Computed values

PdAuAgIn (space group I-4m2), (100) surface, 8.3 Å film | DFT-PBEsol | work function 4.54 eV
GeSiC (space group I-4m2), (100) surface, 8.3 Å film | DFT-HSE06 | work function 4.53 eV
FePd4 (space group I4/m), (110) face, 8.6 Å film | DFT-r2SCAN | work function 4.59 eV
MoPt5Cu4 (space group P4/mmm), (101) face, 10.9 Å film | DFT-HSE06 | work function 4.95 eV
SrCuNiP2 (space group I-4m2), (100) face, 10.0 Å film | DFT-HSE06 (remark: doubtful) | work function 3.45 eV
Zr6PdIn (space group I4/mmm), (100) face, 11.0 Å film | DFT-r2SCAN | work function 3.79 eV
RuIrCu (space group P4/nmm), (100) face, 10.7 Å film | DFT-r2SCAN | work function 4.57 eV
La4Bi2AsN2 (space group C2/m), (010) face, 6.2 Å film | r²SCAN+SOC | work function 2.63 eV
V2TiMoO8 (space group Cmm2), (100) face, 9.7 Å film | DFT-r2SCAN | work function 5.49 eV
BaRhZn2 (space group R3m), (11-20) face, 8.7 Å film | DFT-PBEsol | work function 3.08 eV
La3AuZn2 (space group P4/mmm), (110) face, 7.9 Å film | r²SCAN+SOC | work function 3.07 eV
RhNiCu2 (space group I-4m2), (100) face, 5.5 Å film | DFT-PBEsol | work function 4.99 eV
TiNi2Si6 (space group P-3m1), (10-10) face, 6.4 Å film | TM | work function 4.85 eV
NiAs-type CoSb, (11-20) face, 5.7 Å film | DFT-PBEsol | work function 4.64 eV
Rh4Co (space group R-3m), (10-11) face, 4.6 Å film | DFT-r2SCAN (remark: doubtful) | work function 4.82 eV
CaTi2Ir2 (space group I4/mmm), (100) surface, 8.4 Å film | DFT-r2SCAN | work function 3.52 eV